Computed values

With r²SCAN+rVV10, we obtain for GeSb₂SeTe₃ (space group Pm) (remark: doubtful) a mean electron effective mass of 0.16 m_e.
With HSE06 hybrid DFT, we obtain for the Sc₃AsTe (100) surface (space group P2₁/m) (thickness t = 6.4 Å) (remark: doubtful: it includes the strain energy of another functional's geometry) a surface energy of 0.96 J/m2.
Calculations on the Zr₃RuRh₂ (101̄0) surface (space group P3̄m1) (thickness t = 4.0 Å) with DFT (PBEsol) yield a work function of 3.61 eV.
Calculations on the HfZrCTe (112̄0) surface (space group P3̄m1) (thickness t = 7.0 Å) with DFT (PBEsol) yield a surface energy of 1.86 J/m2.
With r²SCAN+D3(BJ)-ATM, we obtain for a neutral Zn-on-Cu antisite (ZnCu) (site 2 of 2) in Cu₄ZnAl₃ (space group Pmma) (supercell of 32 atoms) a density of states within about 0.4 eV of the Fermi level of 0.188 states/eV per atom.
Calculations on the neutral Mg self-interstitial (Mgᵢ) in MgYZn₄ (space group P6/mmm) (supercell of 36 atoms) with r2SCAN meta-GGA yield a largest shift of a host atom of 1.049 Å.
Calculations on a slab cut parallel to the (100) plane of Mg₂Ag₂In (roughly 8 angstroms thick, using the ordered phase's crystallographic axes, outermost silver atoms replaced by copper) with HISS yield a work function of 3.78 eV.
Calculations on the (100) surface of GaAl4AsSb4 (space group Imm2) (8.6 Å film) with r2SCAN meta-GGA yield an ionization energy of 5.16 eV.
Calculations on Ti₃W₃Al₂C₄ (space group P3m1) with DFT-LDA yield a density of states within about 0.4 eV of the Fermi level of 0.460 states/eV per atom.
With DFT (PBEsol), we obtain for KTbS₂ (space group R3̄m) a largest spin moment on one atom of 5.865 μB.
With N12, we obtain for a substitutional N impurity at the O site (NO) (site 1 of 2) in Rb₄RhO₅ (space group I4) (on 1 of 15 sublattice sites) a net spin moment of the cell of 6 μB and a largest spin moment on one atom of 1.251 μB.
Calculations on a substitutional Ga impurity at the Sn site (GaSn) in SnInO₄ (space group I4̄m2) (on 1 of 5 sublattice sites) with r2SCAN meta-GGA yield a substitution energy of 2.06 eV.